Computed values

Crystal	Space group	Case	Theory	Remark	V_rel (q = 0) [Å3]
β-gallia	#12	gallium–oxygen divacancy, in its lowest form at each charge	DD-r2SCAN	not checked against measurements	-3.8